We ran r²SCAN+rVV10 on the band of the bend of OH bonded to Si (mixed with the Si-O stretch of OH bonded to Si; the 3rd highest in wavenumber of 3 such; one mode per cell) at the reacting site after the step O-H* + SiMe3(NC4H8) → O-SiMe2(NC4H8)* + CH4 on OH-terminated amorphous SiO2 (4.1 OH nm⁻²) (1.5 nm² cell) (remark: one small patch, and a learned potential made the glass; the product may have lower forms) and found that its share of the named motion in the band is 61 %.
We ran r²SCAN+rVV10 on the band of the bend of OH bonded to Hf (one mode per cell) at the reacting site before the step O-H* + TiCl4 → O-TiCl3* + HCl on hydroxylated m-HfO2(-111) with 2.3 terminal and 2.3 bridging OH groups per nm² (1.3 nm² cell) and found that its share of the named motion in the band is 79 %.